Computed values

GW (G0W0@PBE) gives MoSSe in P63mc (remark: doubtful) a calculated minimum direct band gap of 2.018 eV.